DFT results

Within HSE, the (001) surface of Hf4NO [P21/c] (14.0 Å film) is found to have a theoretical electronic band gap of 0.00 eV.
Within MS1, the (100) facet of BaI4 [P-1] (5.7 Å film) is found to have a CBM depth below vacuum of 4.43 eV.
A neutral vacancy on the Sn sublattice (5-fold site) in Ca2Pt4ZnSn3 [P-4m2] (30-atom cell, from the pure elements) was studied in BEEF-vdW (remark: doubtful: it includes the strain energy of another functional's geometry), where its defect formation energy equals 0.93 eV.
Within LDA, a neutral vacancy on the Cu sublattice (site 2 of 3) in ZrCu7Al5 [Cm] (26-atom cell) is found to have a density of states within about 0.4 eV of the Fermi energy of 0.340 states/eV per atom.
The (110) facet of Ca2ZnGa6 [C2/m] (15.1 Å film) was studied in HISS, where its theoretical electronic band gap equals 0.00 eV.
The (110) facet of VRhSb [F-43m] (6.4 Å film) was studied in GGA-PBEsol, where its mean nearest-neighbor separation equals 2.524 Å, its film thickness (nucleus to nucleus) equals 4.679 Å and its minimum nearest-neighbour distance equals 2.399 Å.
Within r²SCAN, AgIn2AsTe2 [I-4m2] is found to have an elastic stiffness constant C44 of 22.33 GPa, a νH of 0.317, a polycrystalline longitudinal sound velocity of 3.342 km/s, a transverse wave speed cT in a polycrystalline solid of 1.728 km/s and a ΘD (elastic) of 181.3 K.
Within r²SCAN, the (100) facet of IrCo5Ni [I4mm] (3.8 Å film) is found to have a theoretical electronic band gap of 0.00 eV.